Computed values

When K on the Pb site (K_Pb) in PbLa2S4 (I-42d, no. 122) is calculated with the study of a defect in HSE06 (with r2SCAN's lattice and size correction), the EC − ED (HSE06) is 2.04 eV, the HSE06 defect acceptor level above the VBM is 0.75 eV and the deepest defect transition level measured from the nearer of the VBM and CBM (HSE06) is 0.75 eV.